Mn₂ScBC (space group Cmcm)
functional: r2SCAN
avg. Bader charge (Sc): 1.72 e
avg. Bader charge (Mn): 0.46 e
avg. Bader charge (B): -1.03 e
avg. Bader charge (C): -1.61 e

RhNiLa (space group Imma)
functional: r2SCAN
hyperbolic bandwidth: 0.00 eV
avg. Im ε_inter for λ from 800 to 2500 nm: 41

SnAlZn₁₁ (space group C2/m)
functional: r2SCAN
principal component of the electric field gradient at the aluminum site: 0.73 ×10²¹ V/m²
asymmetry parameter η of the Al EFG tensor: 0.33
magnitude of e²qQ/h at the Al site: 2.60 MHz
highest NQR transition frequency for Al: 0.763 MHz

K₃MgCO₇P (space group Pmmn)
functional: r2SCAN
shortest C–O bond length: 1.28 angstrom
shortest P–O bond length: 1.54 angstrom
shortest Mg–O bond length: 1.99 angstrom
shortest K–O bond length: 2.70 angstrom

LaAg3P2S8 (space group C2/c)
functional: r2SCAN
electron effective mass m_e* at 10° from c: 0.96 m₀
electron effective mass along [010]: 1.0 m₀
effective electron mass at 10° to the a* axis: 1.9 m₀

LaNi2Ga4 (space group Pnma)
functional: r2SCAN
Drude plasma energy ħΩ_p: 3.59 eV
root mean square (RMS) electron velocity on the Fermi surface: 4.78 ×10⁵ m/s
bulk resistivity × electron mean free path: 19.1 ×10⁻¹⁶ Ω m²
minimum plasma frequency: 2.60 eV
maximum plasma frequency: 4.98 eV
ρλ product along the best axis: 10.5 ×10⁻¹⁶ Ω m²

NpCrF₆ (space group R3̄)
functional: HSE06
theoretical electronic band gap: 2.52 eV

SnSc₄C₂Sb (space group P6̄m2)
functional: r2SCAN
principal component of the electric field gradient at the tin site: -37.0 ×10²¹ V/m²
asymmetry parameter η of the Sn EFG tensor: 0.00
principal component of the electric field gradient at the carbon site: 0.46 ×10²¹ V/m²
asymmetry parameter η of the C EFG tensor: 0.00
principal component of the electric field gradient at the antimony site: -34.9 ×10²¹ V/m²
asymmetry parameter η of the Sb EFG tensor: 0.00

Mg₉YLa₂ (space group R3̄m)
functional: r2SCAN
reflectance at 450 nm: 60 %
reflectance at 550 nm: 65 %
reflectance at 633 nm: 66 %
reflectance at 650 nm: 66 %

Ni₂YGe (space group P6₃/mmc)
functional: r2SCAN
number of electrons in occupied 4p states per Ge atom: 3.3
occupied Ge 4p band center relative to the Fermi level: -3.64 eV

Ga₃Pd₉Ca₂ (space group C2/c)
functional: r2SCAN
N_3d(E_F) of Ca in states/(eV·Ca atom): 0.21
N_4d(E_F) of Pd in states/(eV·Pd atom): 0.25
N_4s(E_F) of Ga in states/(eV·Ga atom): 0.075
N_4p(E_F) of Ga in states/(eV·Ga atom): 0.46

CuRh₂Ti₃ (space group P4/mmm)
functional: r2SCAN
σ_abs/V for a small spherical nanoparticle in water at λ = 400–700 nm: 14 μm²/μm³
σ_abs/V for a small spherical nanoparticle in water at λ = 700–1350 nm: 5.2 μm²/μm³

Zr₂Am₂O₇ pyrochlore
functional: r2SCAN
magnetisation μ_0M: 0.92 T

Pd₇MgSb₂ (space group I4/mmm)
functional: r2SCAN
avg. Bader charge (Mg): 1.62 e
avg. Bader charge (Pd): -0.40 e
avg. Bader charge (Sb): 0.61 e

Sr2Ir2InSn3 (space group Cm)
functional: r2SCAN
elastic stiffness constant C46: -0.3 GPa

LaPd2SnP (space group P4/nmm)
functional: r2SCAN
theoretical band gap in the presence of spin-orbit coupling: 0.00 eV